First-principles data

When the triclinic CuClI(100) surface [P-1] (16.2 Å film) is calculated with PBEsol, the specific surface energy is 0.23 J m⁻².
We ran PBEsol+SOC on trigonal SnVGe [P3_212] and found that its total magnetic moment per atom is 0.10 μB per atom.